{"compound": "Cu4Zn5", "space_group": "I4/mmm", "system": "(100) surface, 7.9 Å film", "method": "PBEsol", "remark": "doubtful", "electronic density of states near the Fermi level (within about 0.2 eV) [states/eV per atom]": 0.278}
{"compound": "Na2LiCoH6", "space_group": "Fm-3m, no. 225", "method": "r2SCAN", "enthalpy of formation [eV per atom]": -0.35}
{"compound": "Ca4IrCu(001) surface", "space_group": "C2/c, no. 15", "system": "slab thickness = 10.6 Å", "method": "HSE06", "calculated bandgap [eV]": 0.00}
{"compound": "MgCd4Zn3S8", "space_group": "Pm", "system": "In substituting for Cd (site 3 of 4), 1 in 8", "method": "HSE06", "calculated widest DOS gap near the Fermi level E_F [eV]": 1.956, "calculated electronic gap between occupied and empty levels [eV]": 0.000}